DFT results

| Crystal | Symmetry | Case | Theory | Calculated electronic band gap [eV] |
|---|---|---|---|---|
| W3MoSe8 | Imm2 | +3% uniaxial strain along [001] | rev-vdW-DF2 | 0.87 |
| tetragonal Ba3O9SnTi2 | P4/mmm | - | PBE+U | 2.00 |